DFT results

1. aniline adsorbed on clean Pt(111), molecular adsorption, coverage 0.94 nm⁻²: rev-vdW-DF2 shortest bond from adsorbate C to surface Pt 2.15 Å
2. InGaZnO4 (P2/m), vacancy of Ga next to a vacancy of O, Ga and Zn ordered in rows, charge -1, on the O site with 2 Ga at 1.88 to 2.15 Å and 2 Zn at 1.97 Å, atom: Zn with 5 O at 1.95 to 2.11 Å, 3.0 Å from the defect: r2SCAN ΔSCF (remark: such values missed their lab check, which had only other elements) core-level Zn 2p binding-energy shift (relative to the perfect crystal) -0.91 eV, initial-state part of the Zn 2p shift (relative to the perfect crystal) -0.92 eV, final-state (screening) part of the Zn 2p shift (relative to the perfect crystal) 0.01 eV
3. IrF* → Ir* + F* on Si-precovered Ir(111) (16.5 Si/nm²), supercell area of 1.03 nm²: RPBE//rev-vdW-DF2 (remark: the layer has a lower arrangement that the search missed; the barrier may be far too high, as the path may not begin at the reactant's lowest pose; the surface itself rearranges; counts from the reactant's rearranged layer; the top may be too high, as its layer is in a higher form than the reactant's; the layer is metastable) energy of the transition state less that on the clean surface, both relative to the gas -2.82 eV
4. freestanding (010)-oriented monoclinic ZrO2 (P21/c) thin film with a thickness of 6 cation layers, 1 HF adsorbed on each surface per 27 Å² cell: r2SCAN+rVV10 (remark: not checked against measurements) change from the bulk in the spacing between cation layers 1 and 2 (counted from the surface, mean of both faces) 0.1 %, change from the bulk in the spacing between cation layers 2 and 3 (counted from the surface, mean of both faces) 0.4 %, change from the bulk in the spacing between cation layers 3 and 4 (counted from the surface, mean of both faces) -0.1 %
5. adlayer of NiCp on Ni(111), supercell area of 1.32 nm²: rev-vdW-DF2 (remark: not checked against measurements) mean formation energy per adsorbate (0.8 per nm², against Ni(s), CH4(g) and H2(g)) 5.18 eV, mean formation energy per adsorbate (1.5 per nm², against Ni(s), CH4(g) and H2(g)) 5.10 eV, mean formation energy per adsorbate (3.0 per nm², against Ni(s), CH4(g) and H2(g)) 5.14 eV, mean formation energy per adsorbate (3.8 per nm², against Ni(s), CH4(g) and H2(g)) 5.44 eV, mean formation energy per adsorbate (4.5 per nm², against Ni(s), CH4(g) and H2(g)) 5.67 eV, mean formation energy per adsorbate (5.3 per nm², against Ni(s), CH4(g) and H2(g)) 5.94 eV
6. decomposition of surface-bound MoOCl4 to surface-bound MoCl4 and O on Mo(321) with 10.8 coadsorbed H atoms per nm², supercell area of 1.11 nm²: r2SCAN+rVV10//rev-vdW-DF2 (remark: the same calculation in rev-vdW-DF2 missed its lab check on clean surfaces' barriers; the barrier may be too high, as the path starts above the reactants' lowest state; the layer rearranges into a higher form than its reference, and a lower one may exist; the clean surface's value is doubtful; further bonds break past the saddle) energy of the transition state less that on the clean surface, both relative to the gas 1.86 eV
7. Si(110) with 100% of its topmost atoms present as Si–H (one H each), band of the rock of CH3 bonded to Si (mixed with the antisymmetric Si-C stretch of CH3 bonded to Si; the 2nd highest in wavenumber of 3 such; 2 modes per cell) at the reacting site after the step Si-H* + SiMe3(NMe2) → Si-SiMe3* + HNMe2, 1.3 nm² surface cell: r2SCAN+rVV10 (remark: the product may have lower forms) harmonic wavenumber (intensity-weighted mean) 749 cm-1
8. amorphous oxide of In and Ga in the atomic ratio 3:1, In atom (with a share of the trapped electrons; neighbours O at 2.06, 2.13, 2.23 and 2.27 Å; nearest metal In at 2.71 Å; 2.03 Å from the defect) at an O vacancy holding one H (charge -1; as H on metal; the missing O was bonded to 2 In and 1 Ga; nearest metals In at 2.0 Å, In at 2.0 Å, In at 3.4 Å, In at 3.4 Å and In at 3.5 Å): LAK ΔSCF on r2SCAN geometries (remark: not checked against measurements; a learned potential made the glass; metals trap two of the electrons, and in HSE06 such forms are almost never as stable as charge +1; without the cell's charged background, about 0.2 eV higher per unit of positive charge) core-level In 3d binding-energy shift (relative to its element's mean in the defect-free film) -0.33 eV
9. gaseous [CuBr]2, name: copper monobromide dimer: r2SCAN-D4//ωB97X-D3(BJ) (remark: not checked against measurements) adiabatic ionization energy 8.30 eV, vertical electron affinity 1.03 eV, adiabatic electron affinity (the anion is rearranged) 1.82 eV, anion vertical detachment energy (the anion is rearranged) 2.50 eV
10. interstitial H in amorphous In-Ga-Zn-O with an In:Ga:Zn atomic ratio of 2:1:1, mean for O sites in In1Ga2 coordination: r2SCAN meta-GGA (remark: a learned potential made the glass; not checked against measurements) energy relative to the average O site (charge +1) 0.07 eV
11. CH3CC on Si-terminated NiSi2(111): rev-vdW-DF2 shortest bond from adsorbate C to surface Si 1.84 Å, shortest bond from adsorbate C to surface Ni 2.02 Å, longest C-C bond length within the adsorbate 1.49 Å, C-H bond length within the adsorbate 1.10 Å
12. amorphous In-Ga-Zn-O (In:Ga:Zn = 2:1:3), In atom (bonded to 6 O; 2.81 Å from the defect) at interstitial H (charge +1; as a hydroxyl; nearest metals Zn at 2.4 Å, Zn at 2.4 Å, In at 2.7 Å, In at 2.8 Å and In at 2.8 Å): r2SCAN meta-GGA (remark: not checked against measurements; a learned potential made the glass; without the cell's charged background, about 0.2 eV higher per unit of positive charge; with the core hole its sign may differ) initial-state In 1s binding-energy shift (relative to its element's mean in the defect-free film) -0.24 eV, initial-state In 1s binding-energy shift (relative to the same atom without the defect) 0.00 eV